{"compound": "Y2Sc4As3Te3", "space_group": "P-1", "method": "rMS-RPBEl", "remark": "doubtful: it includes the strain energy of another functional's geometry", "Sc2AsTe–Y2AsTe mixing energy (R-3m endmembers as reference) [meV/atom]": 11.74}
{"compound": "tetragonal tungstic oxide", "space_group": "P4/ncc", "system": "point defect Al_W, 1 in 8", "method": "HSE06 hybrid DFT", "remark": "doubtful", "calculated largest energy gap near the Fermi level [eV]": 0.577, "experimental value": "undoped WO3 (P21/c): band gap 2.7 eV"}